Simulation summary

## TiWO5 (space group Pmm2), -0.8% axial strain in the [010] direction
r2SCAN results
longest distance from Ti to its first shell of neighbours: 1.796 Å
mean transverse strain: 0.191 %

## TiNbCN (space group Cm), -1.5% biaxial strain in the (001) plane
r2SCAN results
longest distance from Ti to its first shell of neighbours: 2.189 Å
strain normal to the (001) plane: 1.014 %

## ordered Hf0.25Zr0.5Ti0.25O2 (space group Pm), -0.75% biaxial strain parallel to (100)
PBEsol results
longest distance from Ti to its first shell of neighbours: 2.292 Å
strain normal to the (100) plane: 0.443 %

## Nb2TiVO8 (space group Pmmm)
PBEsol results
longest distance from Ti to its first shell of neighbours: 2.028 Å